amorphous InGaZnO_x (In/Ga/Zn molar ratio 2/1/2), O atom (bonded to 1 Ga and 3 Zn; 3.85 Å from the defect) at an O vacancy holding one H (charge -1; as H on metal; the missing O was bonded to 1 In, 1 Ga and 1 Zn; nearest metals Ga at 1.8 Å, Zn at 2.0 Å, In at 2.5 Å, Zn at 3.0 Å and Zn at 3.3 Å) by LAK on r2SCAN geometries (remark: such values missed their lab check; a learned potential made the glass; it may ionize in a larger cell; metals trap two of the electrons, and in HSE06 such forms are almost never as stable as charge +1; includes a lasting rearrangement of the glass) -> ¹⁷O quadrupole coupling C_Q (eQV_zz/h) 2.65 MHz
low-density amorphous InGaZnO₄ (4.75 g/cm³), O atom (bonded to 2 In and 1 Zn at 1.87 to 2.24 Å), undefected host, quenched structure no. 8 by LAK on r2SCAN geometries (remark: such values missed their lab check; a learned potential made the glass) -> ¹⁷O quadrupole coupling C_Q (eQV_zz/h) 4.15 MHz
amorphous InGaZnO_x (In/Ga/Zn molar ratio 1/2/1), O atom (bonded to 2 In and 2 Ga; 3.27 Å from the defect) at an O vacancy (charge 0; the missing O was bonded to 1 In, 2 Ga and 1 Zn; nearest metals In at 1.4 Å, Ga at 1.8 Å, Zn at 2.5 Å, Ga at 2.5 Å and Ga at 3.5 Å) by r2SCAN meta-GGA (remark: such values missed their lab check; a learned potential made the glass) -> ¹⁷O quadrupole coupling C_Q (eQV_zz/h) -2.50 MHz, EFG asymmetry parameter η 0.87
amorphous InGaZnO_x (In/Ga/Zn molar ratio 1/3/6), O atom (bonded to 1 In and 2 Ga; to 1 In, 2 Ga and 1 Zn without the defect; 2.24 Å from the defect) at an O vacancy holding one H (charge -1; as H on metal; the missing O was bonded to 2 In, 1 Ga and 1 Zn; nearest metals In at 2.0 Å, Zn at 2.0 Å, Ga at 2.5 Å, In at 2.6 Å and Zn at 3.1 Å) by r2SCAN meta-GGA (remark: such values missed their lab check; a learned potential made the glass; the structure isn't a minimum in HSE06; metals trap two of the electrons, and in HSE06 such forms are almost never as stable as charge +1; includes a lasting rearrangement of the glass) -> ¹⁷O quadrupole coupling C_Q (eQV_zz/h) 4.49 MHz, EFG asymmetry parameter η 0.43
a-InZnO (In:Zn = 1:1), O atom (bonded to 4 In at 2.15 to 2.32 Å), undefected host, quenched structure no. 1 by LAK on r2SCAN geometries (remark: such values missed their lab check; a learned potential made the glass) -> ¹⁷O quadrupole coupling C_Q (eQV_zz/h) -2.77 MHz
amorphous InGaZnO_x (In/Ga/Zn molar ratio 5/1/3), O atom (bonded to 3 In and 1 Zn; 2.96 Å from the defect) (the higher in coupling of 2 such) at an O vacancy holding one H (charge -1; as H on metal; the missing O was bonded to 1 Ga and 2 Zn; nearest metals In at 1.6 Å, In at 1.8 Å, Zn at 1.9 Å, Zn at 3.5 Å and In at 3.6 Å) by LAK on r2SCAN geometries (remark: such values missed their lab check; a learned potential made the glass; it may ionize in a larger cell; metals trap two of the electrons, and in HSE06 such forms are almost never as stable as charge +1) -> ¹⁷O quadrupole coupling C_Q (eQV_zz/h) 2.54 MHz
amorphous InGaZnO_x (In/Ga/Zn molar ratio 4/1/1), O atom (of a hydroxyl; neighbours In at 2.12 Å (which has 5 O), In at 2.21 Å (6 O), Zn at 2.36 Å (5 O); H at 0.984 Å; 0.98 Å from the defect) at interstitial H (charge +1; as a hydroxyl; nearest metals Ga at 2.5 Å, In at 2.5 Å, In at 2.5 Å, Zn at 2.7 Å and In at 3.3 Å) by r2SCAN meta-GGA (remark: such values missed their lab check; a learned potential made the glass) -> ¹⁷O quadrupole coupling C_Q (eQV_zz/h) -4.76 MHz, EFG asymmetry parameter η 0.62
amorphous InGaZnO_x (In/Ga/Zn molar ratio 2/1/1), O atom (bonded to 2 In and 1 Ga; 3.15 Å from the defect) at interstitial H (charge +1; as a hydroxyl; nearest metals Zn at 2.5 Å, In at 2.6 Å, In at 2.7 Å, In at 2.9 Å and In at 3.2 Å) by HSE06 on r2SCAN geometries (remark: such values missed their lab check; a learned potential made the glass) -> ¹⁷O quadrupole coupling C_Q (eQV_zz/h) 4.68 MHz
amorphous InGaZnO_x (In/Ga/Zn molar ratio 4/2/3), O atom (bonded to 1 In, 2 Ga and 1 Zn; to 2 Ga and 1 Zn without the defect; 3.07 Å from the defect) at an O vacancy (charge +2; the missing O was bonded to 2 In, 1 Ga and 1 Zn; nearest metals Zn at 2.0 Å, In at 2.3 Å, In at 2.4 Å, Ga at 2.5 Å and Ga at 2.7 Å) by HSE06 on r2SCAN geometries (remark: such values missed their lab check; a learned potential made the glass) -> ¹⁷O quadrupole coupling C_Q (eQV_zz/h) 4.85 MHz
amorphous InGaZnO_x (In/Ga/Zn molar ratio 3/1/2), O atom (bonded to 3 In and 1 Zn; to 3 In and 1 Ga without the defect; 1.74 Å from the defect) at an O vacancy (charge +2; the missing O was bonded to 3 In and 1 Zn; nearest metals Zn at 1.9 Å, In at 1.9 Å, In at 2.6 Å, In at 2.9 Å and In at 3.0 Å) by LAK on r2SCAN geometries (remark: such values missed their lab check; a learned potential made the glass) -> ¹⁷O quadrupole coupling C_Q (eQV_zz/h) -1.90 MHz
a-InGaO (In:Ga = 1:5), O atom (bonded to 3 Ga; 2.70 Å from the defect) at interstitial H (charge -1; as H on metal; nearest metals Ga at 1.5 Å, Ga at 2.5 Å, In at 2.5 Å, Ga at 3.0 Å and Ga at 3.2 Å) by r2SCAN meta-GGA (remark: such values missed their lab check; a learned potential made the glass; usually not the lowest form at this charge; includes a lasting rearrangement of the glass) -> ¹⁷O quadrupole coupling C_Q (eQV_zz/h) 4.09 MHz, EFG asymmetry parameter η 0.67
amorphous In-Ga-Zn oxide (In:Ga:Zn = 3:1:1), O atom (bonded to 2 In and 1 Ga; 3.98 Å from the defect) at an O vacancy holding one H (charge -1; as H on metal; the missing O was bonded to 3 In and 1 Ga; nearest metals Ga at 1.4 Å, In at 2.0 Å, In at 2.5 Å, In at 3.6 Å and Ga at 3.9 Å) by HSE06 on r2SCAN geometries (remark: such values missed their lab check; a learned potential made the glass; metals trap two of the electrons, and in HSE06 such forms are almost never as stable as charge +1) -> ¹⁷O quadrupole coupling C_Q (eQV_zz/h) -3.09 MHz
amorphous InGaZnO_x (In/Ga/Zn molar ratio 2/3/1), O atom (bonded to 1 In and 2 Ga; 3.66 Å from the defect) at interstitial H (charge +1; as a hydroxyl; nearest metals Ga at 2.4 Å, In at 2.6 Å, In at 2.9 Å, Zn at 3.0 Å and Ga at 3.1 Å) by r2SCAN meta-GGA (remark: such values missed their lab check; a learned potential made the glass; includes a lasting rearrangement of the glass) -> ¹⁷O quadrupole coupling C_Q (eQV_zz/h) 5.38 MHz, EFG asymmetry parameter η 0.05
amorphous InGaZnO_x (In/Ga/Zn molar ratio 3/2/1), O atom (bonded to 3 In and 1 Zn at 2.01 to 2.20 Å), undefected host, quenched structure no. 1 by LAK on r2SCAN geometries (remark: such values missed their lab check; a learned potential made the glass) -> ¹⁷O quadrupole coupling C_Q (eQV_zz/h) 2.78 MHz
a-InZnO (In:Zn = 1:2), O atom (bonded to 2 In and 2 Zn; 3.85 Å from the defect) at an O vacancy holding one H (charge -1; as H on metal; the missing O was bonded to 1 In and 2 Zn; nearest metals Zn at 1.8 Å, Zn at 2.0 Å, In at 2.2 Å, In at 3.2 Å and Zn at 3.3 Å) by LAK on r2SCAN geometries (remark: such values missed their lab check; a learned potential made the glass; it may ionize in a larger cell; metals trap two of the electrons, and in HSE06 such forms are almost never as stable as charge +1) -> ¹⁷O quadrupole coupling C_Q (eQV_zz/h) -2.80 MHz
a-GaZnO (Ga:Zn = 1:2), O atom (bonded to 1 Ga and 3 Zn; 3.66 Å from the defect) at interstitial H (charge -1; as H on metal; nearest metals Zn at 1.6 Å, Zn at 1.6 Å, Zn at 2.6 Å, Zn at 2.8 Å and Zn at 3.5 Å) by HSE06 on r2SCAN geometries (remark: such values missed their lab check; a learned potential made the glass; usually not the lowest form at this charge; includes a lasting rearrangement of the glass) -> ¹⁷O quadrupole coupling C_Q (eQV_zz/h) -2.01 MHz
a-InGaO (In:Ga = 3:1), O atom (bonded to 4 In; 3.58 Å from the defect) at interstitial H (charge +1; as a hydroxyl; nearest metals In at 2.4 Å, Ga at 2.6 Å, In at 2.7 Å, In at 2.9 Å and Ga at 3.2 Å) by HSE06 on r2SCAN geometries (remark: such values missed their lab check; a learned potential made the glass) -> ¹⁷O quadrupole coupling C_Q (eQV_zz/h) 4.29 MHz